- Cs2PaO2F5 (P1): r²SCAN+rVV10 calculated density 5.58 g/cc, E_coh 5.10 eV atom⁻¹
- Mn4CaO5 (I4/m): r²SCAN+U calculated density 4.91 g/cc, formation energy with respect to competing phases 11 meV per atom
- SbO2F (I4/m): r²SCAN+rVV10 calculated density 5.08 g/cc, E_coh 4.09 eV atom⁻¹
- MgRhB (P-62m): GGA-PBE calculated density 6.30 g/cc, formation energy with respect to competing phases 113 meV per atom, E_coh 4.82 eV atom⁻¹, DOS(EF) 0.32 per eV per atom
- InCuSc (P-62m): r²SCAN calculated density 6.70 g/cc, formation energy with respect to competing phases -5 meV per atom, E_coh 3.87 eV atom⁻¹, DOS(EF) 0.33 per eV per atom
- KAg (Pm-3m): r²SCAN calculated density 3.69 g/cc, E_coh 1.72 eV atom⁻¹, DOS(EF) 0.16 per eV per atom
- BeV2O6 (C2/c): r²SCAN calculated density 2.68 g/cc, formation energy with respect to competing phases -7 meV per atom, E_coh 5.92 eV atom⁻¹
- Ca9Ge (Cmcm): GGA-PBE calculated density 1.86 g/cc, formation energy with respect to competing phases 47 meV per atom, E_coh 2.23 eV atom⁻¹, DOS(EF) 1.10 per eV per atom
- KMnFeF7 (Imma): r²SCAN+U calculated density 3.15 g/cc
- AlWO4 (C2/m): GGA-PBE calculated density 7.48 g/cc, formation energy with respect to competing phases 13 meV per atom, E_coh 6.51 eV atom⁻¹ [experiment: density = 7.69 g/cm³ (single crystal)]
- Nb2RbCsCl6 (Fm-3m): r²SCAN+rVV10 calculated density 3.86 g/cc, formation energy with respect to competing phases 185 meV per atom, E_coh 3.99 eV atom⁻¹
- YbCsI3 (Pnma): r²SCAN+rVV10 calculated density 5.17 g/cc, formation energy with respect to competing phases 8 meV per atom, E_coh 3.25 eV atom⁻¹
- Pt2MgCaNa (Imm2): r²SCAN calculated density 7.50 g/cc, formation energy with respect to competing phases 75 meV per atom, E_coh 3.93 eV atom⁻¹, DOS(EF) 0.30 per eV per atom
- InZr2Hf2 (Cmmm): r²SCAN calculated density 9.81 g/cc, E_coh 5.46 eV atom⁻¹, DOS(EF) 0.78 per eV per atom
- NiKCl3 (Pnma): r²SCAN+U+rVV10 calculated density 3.11 g/cc, formation energy with respect to competing phases 32 meV per atom
- Be3V2Ge (P63/mmc), no spin: r²SCAN calculated density 5.32 g/cc, E_coh 4.44 eV atom⁻¹, DOS(EF) 0.25 per eV per atom
- HfMo4Sb4 (I4/m): r²SCAN calculated density 9.55 g/cc, formation energy with respect to competing phases 38 meV per atom, E_coh 4.46 eV atom⁻¹, DOS(EF) 0.16 per eV per atom
- TiKTe2 (P-6m2): r²SCAN calculated density 4.80 g/cc, formation energy with respect to competing phases 75 meV per atom, E_coh 3.50 eV atom⁻¹
- SnAlNi4Mn2 (P4/mmm): r²SCAN calculated density 7.93 g/cc, formation energy with respect to competing phases 15 meV per atom, E_coh 4.35 eV atom⁻¹, DOS(EF) 0.47 per eV per atom
- Au2KRb3Sb2 (Pm): r²SCAN calculated density 5.24 g/cc, formation energy with respect to competing phases 2 meV per atom, E_coh 2.49 eV atom⁻¹
- Fe3Mn5K4As8 (C222): r²SCAN calculated density 4.35 g/cc, E_coh 3.36 eV atom⁻¹, DOS(EF) 0.403 per eV per atom
- KRbO (Pnma): r²SCAN+rVV10 calculated density 3.76 g/cc, formation energy with respect to competing phases -5 meV per atom, E_coh 2.71 eV atom⁻¹
- Ruddlesden-Popper Fe2La2BaO7: r²SCAN+rVV10 calculated density 6.68 g/cc, formation energy with respect to competing phases -14 meV per atom, E_coh 6.27 eV atom⁻¹
- KCuHgC3N3 (C2/m): r²SCAN+rVV10 calculated density 3.93 g/cc, E_coh 4.65 eV atom⁻¹